[r²SCAN] HfMoO4 (I41/amd), Sb substituting for Mo, 1 in 4: total spin magnetic moment of the cell = 5 μB, largest local spin magnetic moment μ_spin = 1.430 μB
[r²SCAN] Fr2GeP2 (Ibam), Nb substituting for Ge, 25% Nb: total spin magnetic moment of the cell = 1 μB, largest local spin magnetic moment μ_spin = 0.541 μB
[GGA-PBEsol] Cu1 O6 Pt1 Sr3 (C2/c), Nb at the Pt position (Nb_Pt), 1 out of 4 (remark: not the ground state): total spin magnetic moment of the cell = 3 μB, largest local spin magnetic moment μ_spin = 0.502 μB
[LDA+U] tantalum dioxide fluoride (Ima2), W at the Ta position (W_Ta), 1 out of 8 (remark: doubtful): total spin magnetic moment of the cell = 0.294 μB, largest local spin magnetic moment μ_spin = 0.120 μB
[r²SCAN+rVV10] Cs2NiCl5 (I4mm), neutral Cl vacancy (site 2 of 2), 32-atom cell: total spin magnetic moment of the cell = 5 μB, largest local spin magnetic moment μ_spin = 1.578 μB
[GGA-PBEsol] ordered ZrIn0.5Al0.5 (I4/mmm), Fe at the Al position (Fe_Al), 1 out of 8 (remark: doubtful): total spin magnetic moment of the cell = 1.489 μB
[r²SCAN] powellite (calcium molybdenum oxide), Ti at the Ca position (Ti_Ca), 1 out of 4: total spin magnetic moment of the cell = 2 μB, largest local spin magnetic moment μ_spin = 1.207 μB
[GGA-PBEsol] K2UF6 (P-62m), neutral H interstitial, 27-atom cell: total spin magnetic moment of the cell = 7 μB, largest local spin magnetic moment μ_spin = 1.896 μB
[HSE06] chalcopyrite magnesium silicon diphosphide, Sc at the Mg position (Sc_Mg), 1 out of 16 (remark: doubtful): total spin magnetic moment of the cell = 1 μB
[LDA] Ge2 N2 O1 (Cm), As at the Ge position (As_Ge), 1 out of 12: total spin magnetic moment of the cell = 1 μB, largest local spin magnetic moment μ_spin = 0.362 μB
[LDA] Ca2 O3 V1 (Immm), neutral vanadium on the Ca site, 36-atom host supercell: total spin magnetic moment of the cell = 3 μB, largest local spin magnetic moment μ_spin = 2.813 μB
[PBEsol+D3(BJ)] CaSn2S5 (Pmmn), neutral Ca vacancy, 32-atom cell: total spin magnetic moment of the cell = 2 μB, largest local spin magnetic moment μ_spin = 0.457 μB
[r²SCAN+D4] Ag1 P1 S4 (P-1), neutral vacant Ag site (Va_Ag) (site 2 of 2), 36-atom host supercell: total spin magnetic moment of the cell = 1 μB, largest local spin magnetic moment μ_spin = 0.232 μB
[PBEsol0] Al1 Ga3 N1 P3 (P3m1), neutral Ga interstitial (Ga_i), 32-atom host supercell (remark: doubtful): total spin magnetic moment of the cell = 0.500 μB, largest local spin magnetic moment μ_spin = 0.150 μB
[HSE06] Fe1 Ga1 Mn6 N2 (Fm-3m), neutral Ga on the Fe site (Ga_Fe), 40-atom host supercell: total spin magnetic moment of the cell = 95.83 μB, largest local spin magnetic moment μ_spin = 3.499 μB
[r²SCAN+D4] Cd3 Se2 Te3 Zn2 (Cm), In at the Cd position (In_Cd) (next to 4 Se), 1 out of 9 (remark: doubtful: the moment doesn't fit the electron count, so bands are partly filled on this k-mesh): total spin magnetic moment of the cell = 0.778 μB, largest local spin magnetic moment μ_spin = 0.180 μB
[GGA-PBEsol] pyrite-type palladium dinitride, F at the N position (F_N), 1 out of 32 (remark: doubtful: the moment doesn't fit the electron count, so bands are partly filled on this k-mesh): total spin magnetic moment of the cell = 1.802 μB, largest local spin magnetic moment μ_spin = 0.696 μB
[LDA] As2 Cd1 Na4 (R-3m), neutral vacant Na site (Va_Na) (9-fold site), 28-atom host supercell (remark: doubtful): total spin magnetic moment of the cell = 0.229 μB, largest local spin magnetic moment μ_spin = 0.024 μB
[PBE0] Cs2Mn3Te4 (Ibam), As substituting for Te, 1 in 16 (remark: not the ground state): total spin magnetic moment of the cell = 59 μB, largest local spin magnetic moment μ_spin = 4.517 μB
[r²SCAN+D3(BJ)-ATM] beta-ZnP2 (P21/c, monoclinic), Zn-site B (site 1 of 2), 1/8 substitution (remark: doubtful: the k-mesh, or the interpolation on it, may be too coarse): total spin magnetic moment of the cell = 0.242 μB, largest local spin magnetic moment μ_spin = 0.045 μB
[HSE06] Ir5Co4 (I4/mmm), neutral N interstitial, 27-atom cell (remark: not the ground state): total spin magnetic moment of the cell = 28.56 μB, largest local spin magnetic moment μ_spin = 2.180 μB
[AM05] AlNbO4 (F-43m), P substituting for O, 1 in 16: total spin magnetic moment of the cell = 1 μB
[AM05] As2 In8 P3 Sb3 (Cm), neutral vacant In site (Va_In) (site 3 of 8), 48-atom host supercell (remark: doubtful: the moment doesn't fit the electron count, so bands are partly filled on this k-mesh): total spin magnetic moment of the cell = 0.557 μB, largest local spin magnetic moment μ_spin = 0.063 μB
[LDA] O4 Sn2 Ti1 (P42/mbc), Zr at the Sn position (Zr_Sn), 1 out of 8 (remark: doubtful: the moment doesn't fit the electron count, so bands are partly filled on this k-mesh): total spin magnetic moment of the cell = 1.026 μB, largest local spin magnetic moment μ_spin = 0.385 μB
[r²SCAN] Al3 In1 P1 Sb3 (Pmm2), neutral vacant Sb site (Va_Sb) (site 3 of 3), 32-atom host supercell: total spin magnetic moment of the cell = 1.002 μB, largest local spin magnetic moment μ_spin = 0.078 μB
[GGA-PBEsol] CsPbBiCl6 (P312), neutral Cl interstitial, 27-atom cell: total spin magnetic moment of the cell = 1 μB, largest local spin magnetic moment μ_spin = 0.181 μB
[r²SCAN] Ruddlesden–Popper Sr3Ti2O7, P at the O position (P_O) (site 1 of 3), 1 out of 28: total spin magnetic moment of the cell = 1 μB, largest local spin magnetic moment μ_spin = 0.448 μB
[r²SCAN] barium metatantalate (C2/m), Mo at the Ta position (Mo_Ta), 1 out of 12: total spin magnetic moment of the cell = 1 μB
[vdW-DF-cx] NaP2SbS6 (P21), As substituting for S (site 5 of 6), 1 in 24: total spin magnetic moment of the cell = 1 μB, largest local spin magnetic moment μ_spin = 0.608 μB
[GGA-PBEsol] MgCd3S3Te (Cm), Bi substituting for Te (next to 3 Cd and 1 Mg), 1 in 4 (remark: doubtful): total spin magnetic moment of the cell = 0.331 μB, largest local spin magnetic moment μ_spin = 0.088 μB
[LDA] CsTlTe (P3m1), Hg substituting for Tl, 1 in 9 (remark: doubtful): total spin magnetic moment of the cell = 0.492 μB, largest local spin magnetic moment μ_spin = 0.061 μB
[r²SCAN+rVV10] orthorhombic silicon(IV) selenide, Cd at the Si position (Cd_Si), 1 out of 12: total spin magnetic moment of the cell = 2 μB, largest local spin magnetic moment μ_spin = 0.189 μB